| compound | method | permanent dipole moment [D] |
|---|---|---|
| gaseous SiH2(N(CH3)2)(OCHO) | ωB97X-D3(BJ) | 1.55 |